First-principles data

SrPdZnSn₂ (No. 129); r²SCAN; formation energy from the elements -0.6 eV per atom
Zr₂S₃ (No. 163), point defect Xeᵢ⁰, supercell size: 40 atoms, chemical potential limit: S-rich; PBEsol; formation energy 5.3 eV
CoPd6Sb (P4/mmm); PBEsol; net spin moment 0.4 μB/atom
KBiSe₂ (No. 160), (112̄0) surface plane, 4.2-Å-thick slab; HSE06; CBM depth below vacuum 2.2 eV
Ti6N (P-31m), O substituting for N, 1 in 4; r²SCAN; substitutional energy -1.9 eV
V₃Mo₂Cr₄ (No. 164); MACE-MPA-0 (machine-learned potential); single-crystal elastic constant C44 106.7 GPa; Poisson's ratio (Hill) 0.374; longitudinal sound speed in the polycrystalline material 6.837 km/s; isotropic aggregate VS 3.067 km/s; Debye temperature from elastic constants 436.4 K
Ga₈TeSe₄S₃ (No. 156), point defect Ga_Se⁰ (site 2 of 4), 48-site supercell, all Δμ = 0 relative to the elemental phases; mBEEF (remark: doubtful: it includes the strain energy of another functional's geometry); formation energy 3.2 eV
Au7CuAl2 (I4/mmm), (100) surface, 6.2 Å film; SG4 (remark: doubtful); mean density of states in a window of roughly ±0.2 eV centred on EF 0.353 states/eV per atom
Ta₄Rh₅In (No. 123), (110) surface plane, 6.1-Å-thick slab; r2SCAN+rVV10+SOC (remark: doubtful: it includes the strain energy of another functional's geometry); surface energy σ 2.7 J m-2
HoH₂O₂Cl (No. 11), (010) surface plane, 3.6-Å-thick slab; HLE17; maximum local spin moment 3.715 μB
Sr₃Zn₂Sn₄ (No. 12), (110) surface plane, 8.7-Å-thick slab; HISS (remark: doubtful: it includes the strain energy of another functional's geometry); surface energy σ 0.6 J m-2
BaPdGa (No. 198), (001) surface plane, 10.2-Å-thick slab; HSE06 (remark: doubtful: it includes the strain energy of another functional's geometry); surface energy σ 0.7 J m-2